Simulation summary

amorphous InGaZnO4 of low density (4.75 g/cm³), In atom (bonded to 5 O; to 6 O without the defect; 2.42 Å from the defect) at an O vacancy (charge +2; the missing O was bonded to 2 In and 1 Zn; nearest metals In at 2.2 Å, Zn at 2.3 Å, In at 2.4 Å, Ga at 3.2 Å and In at 3.5 Å)
functional: HSE06 on r2SCAN geometries
remark: such values missed their lab check, which had only other elements; a learned potential made the glass; includes a lasting rearrangement of the glass; the sign means little, as η is near 1
¹¹⁵In NMR quadrupolar coupling parameter C_Q: -165 MHz